Computed values

Within DFT-r2SCAN, trigonal Pr₂O₂(CN₂) (P3̄m1) (at a temperature of 300 K) is found to have a κ_L along a of 11 W/mK, a lattice contribution to the b-axis thermal conductivity of 11 W/mK and a κ_lat (c axis) of 5.0 W/mK.

orthorhombic Rb₂NaAlAs₂ (Ibam) (at a temperature of 300 K) was studied in r2SCAN+rVV10, where its κ_L along a equals 2.0 W/mK, its lattice contribution to the b-axis thermal conductivity equals 1.1 W/mK and its κ_lat (c axis) equals 3.0 W/mK.